First-principles data

crystal; symmetry; case; functional; remark; result
o-HfO2; Pca21, No. 29; Y-C pair (YHf–CO), charge 0, spin 1/2, on the O site with 4 Hf at a mean 2.18 Å, about C1 symmetry, nucleus: Hf with 6 O at 2.06 to 2.24 Å and 1 C at 2.38 Å, 2.38 Å from the atom with the most spin; DD-PBE0 on HSE06 geometries; the electron may be partly the host's own; Voronoi spin population of the atom 0.053 electrons
C; Fd-3m, No. 227; O-Mg pair (OC–MgC), charge +2, spin 1, about C3v symmetry, nucleus: C with 4 C at 1.48 to 1.55 Å, 1.48 Å from the atom with the most spin, mean of 3 alike; r2SCAN on HSE06 geometries; -; Voronoi spin population of the atom 0.003 electrons
beta-N4Si3; P63/m, No. 176; Ag-on-Si substitution (AgSi), charge 0, spin 3/2, about Cs symmetry, nucleus: Si with 4 N at 1.67 to 1.75 Å, 3.61 Å from the atom with the most spin, mean of 2 alike; HSE; -; "Voronoi spin population of the atom 0.008 electrons; local s-channel spin population (PAW-sphere projection) -0.001 electrons; Np↑ − Np↓ in the atom's PAW sphere -0.002 electrons; Nd↑ − Nd↓ in the atom's PAW sphere 0.007 electrons"
4H-SiC; P63mc; Cl on C's site next to Ga on Si's site, 4H polytype, charge +1, spin 1/2, on the hexagonal site of C and the hexagonal site of Si, about Cs symmetry, nucleus: Si with 4 C at 1.88 to 1.90 Å and 1 Si at 2.63 Å, 2.63 Å from the atom with the most spin, mean of 2 alike; r2SCAN on HSE06 geometries; -; Voronoi spin population of the atom 0.050 electrons
wurtzite GaN; -; Sn-Fe pair (SnGa–FeGa), charge +1, spin 5/2, about Cs symmetry, nucleus: Sn with 4 N at 2.03 to 2.04 Å, part of the defect, 3.24 Å from the atom with the most spin; HSE; -; "Voronoi spin population of the atom 0.007 electrons; local s-channel spin population (PAW-sphere projection) 0.002 electrons; Np↑ − Np↓ in the atom's PAW sphere 0.004 electrons; Nd↑ − Nd↓ in the atom's PAW sphere 0.004 electrons; f-projected spin magnetization within the atom's PAW sphere 0.002 electrons"
alpha-quartz O2Si; P3221, No. 154; Ir-on-Si substitution (IrSi), charge -2, spin 1/2, about C1 symmetry, nucleus: Si with 4 O at 1.58 to 1.65 Å, 2.96 Å from the atom with the most spin; HSE; -; "Voronoi spin population of the atom -0.002 electrons; local s-channel spin population (PAW-sphere projection) 0.001 electrons"
rutile (O2Ti); -; Os-on-Ti substitution (OsTi), charge +3, spin 1/2, about D2h symmetry, nucleus: Ti with 6 O at 1.91 to 2.09 Å, 3.64 Å from the atom with the most spin, mean of 4 alike; PBEsol on HSE06 geometries; -; Voronoi spin population of the atom 0.009 electrons
diamond-cubic Ge; Fd-3m, No. 227; H-C pair (H_{i}–C_{Ge}), at the measured lattice, charge 0, spin 1/2, about C3v symmetry, nucleus: Ge with 4 Ge at 2.44 to 2.45 Å, 7.74 Å from the atom with the most spin, mean of 3 alike; PBEsol on HSE06 geometries; -; Voronoi spin population of the atom 0.011 electrons